DFT results

hexagonal La₂O₃, biaxial ε_∥ = -3%, (0001) plane by PBE+D3(BJ) -> total energy per atom referenced to zero strain 22.80 meV atom⁻¹, avg. in-plane stress (+ = tension) -7.729 GPa
SiGe [#8], biaxial ε_∥ = +1.6%, (010) plane by MACE-MPA-0 (machine-learned potential) -> total energy per atom referenced to zero strain 5.460 meV atom⁻¹, avg. in-plane stress (+ = tension) 2.452 GPa